Simulation summary

| Formula | Space group | Case | Theory | Remark | Result |
|---|---|---|---|---|---|
| Fe₉Hf₂Zr | R3̄m, no. 166 | titanium atom occupying a zirconium lattice site (TiZr), 1/4 substitution | DFT-PBEsol | doubtful | density of states within about 0.4 eV of the Fermi level 1.097 states/eV per atom; spin polarisation near the Fermi level -10.32 %; net spin moment of the cell 49.81 μB; largest spin moment on one atom 1.706 μB |
| Ag₂BaGe₂ | Fmmm, no. 69 | - | DFT-HSE06 | - | density of states within about 0.4 eV of the Fermi level 0.324 states/eV per atom |
| MgCdSn2O6 | R3 | - | SevenNet-0 (machine-learned potential) | - | shear modulus (Hill average) 50.51 GPa; Young's modulus (Hill average) 134.4 GPa; highest zone-centre vibration of the computed cell 582.9 cm⁻¹; energy of mixing from CdSnO3 and MgSnO3 in the R-3 structure 7.142 meV/atom; Poisson's ratio (Hill average) 0.330; longitudinal speed of sound in a polycrystal 5.670 km/s |
| cadmium iodide | R3̄m, no. 166 | sheet, 2-layer | DFT (LDA) | - | ionization potential 6.3 eV |
| LaCr6S8 | R-3 | neutral B interstitial, 30-atom cell, from the pure elements | DFT-PBEsol | - | defect formation energy 2.3 eV |
| ClF₃PdRb₂ | Amm2, no. 38 | - | DFT-PBEsol | doubtful | hole mass (harmonic mean over directions) 1.979 m_e |
| HfNi₆Sb | P4/mmm, no. 123 | neutral nickel vacancy (VNi) (next to 8 Ni and 4 Sb), 32-atom simulation cell, with respect to the elemental phases | AM05 | doubtful: it includes the strain energy of another functional's geometry | defect formation energy 1.0 eV |
| Ba₅In₂Zn | Pbam, no. 55 | - | DFT-HSE06 | - | computed band gap 0.0 eV |
| AgBiZn | C2/m, no. 12 | antimony atom occupying a zinc lattice site (SbZn), 1/8 substitution | AM05 | - | density of states within about 0.4 eV of the Fermi level 0.300 states/eV per atom |
| Au₆MgPd | Fmmm, no. 69 | - | WC | - | density of states within about 0.2 eV of the Fermi level 0.316 states/eV per atom |
| MgO₂Sc₆Zn | Fm3̄m, no. 225 | - | r2SCAN+D3(BJ) | - | energy of formation -1.5 eV per atom |
| MoS₈W₂Zr | Cm, no. 8 | neutral tungsten vacancy (VW), calculated in a cell of 24 atoms | r2SCAN+D3(BJ) | doubtful: the average over energy may be far from the value at the Fermi level itself, and can even change the other way | density of states within about 0.4 eV of the Fermi level 0.389 states/eV per atom |